DFT results

Compound; Symmetry; Case; Functional; Remark; Result
Mo3VSe8; Pmm2, No. 25; +3% shear deformation between [001] and [010]; GFN1-xTB (tight binding); doubtful: it relaxed to a cell whose proportions differ from the given one's by over 8%; "near-Fermi-level density of states (DOS, window half-width ≈ 0.4 eV) 0.529 states/eV per atom; E(ε) − E(0) -0.071 meV per atom; τ_shear -0.027 GPa"
TaW3S4Se4; P3m1, No. 156; -; LDA; doubtful; near-Fermi-level density of states (DOS, window half-width ≈ 0.4 eV) 0.197 states/eV per atom